Computed values

At the GGA-PBEsol level, In4Ga2P3As3 (P3m1) (remark: without LO-TO splitting) shows a highest Γ-point phonon frequency of 351 1/cm.

According to GGA-PBEsol, Al4Ga2Sb5As (R3) (remark: doubtful) has a mean electronic dielectric constant ε∞ of 12.82 and a n_avg (long-wavelength limit, mean over directions) of 3.580.

According to HSE, La3Y3Bi3Te2Se (Cm) (at 2 GPa) has an electronic density of states near the Fermi level (within about 0.4 eV) of 0.378 states/eV per atom.

According to PET-OMAD-S (machine-learned potential), SrAl2C2 (P-3m1) has a mean atomic volume of 14 Å^3/atom.

At the HSEsol+SOC level, BaCd5 (P6/mmm) shows a mean atomic volume of 26 Å^3/atom.

According to LDA+SOC, MnCoNiIn (F-43m) has an electronic density of states near the Fermi level (within about 0.2 eV) of 0.616 states/eV per atom, a largest local spin magnetic moment μ_spin of 3.220 Bohr magnetons and a largest orbital moment magnitude on any atom of 0.059 Bohr magnetons.

At the DFT-LDA level, BaPtSb (P-6m2) shows a mean atomic volume of 28 Å^3/atom.

According to r²SCAN, FrCs2I3Cl6 (C2/m) has a static εr of 8.

According to vdW-DF-cx, ordered Hf1.5Zr0.25Ti0.25Pd (I4mm) (remark: doubtful: it includes the strain energy of another functional's geometry) has a ΔE_mix vs. P4mm Hf3TiPd2 and P4mm Hf3ZrPd2 of 6.409 meV atom⁻¹.

At the PBEsol+U level, Ca2GdO3 (P-3m1) (remark: not the ground state) shows a total magnetic moment per atom of 1.2 μ_B/atom.

At the MACE-MPA-0 (machine-learned potential) level, WTi5 (R32) (on the lattice of WAl5) (remark: without LO-TO splitting) shows a highest Γ-point phonon frequency of 306 1/cm.

At the GGA-PBEsol level, ordered KBaAs0.25P0.75 (P-43m) shows a mean atomic volume of 36 Å^3/atom.